First-principles data

## S<sub>3</sub>SeZn<sub>4</sub> [P-43m, No. 215], titanium interstitial defect (Ti<sub>i</sub>), ordered alloy
HSE06 hybrid DFT results
minimum Ti–S interatomic distance in charge state +3: 2.59 Å
minimum Ti–S interatomic distance in charge state +2: 2.62 Å
minimum Ti–Zn interatomic distance in charge state +1: 2.64 Å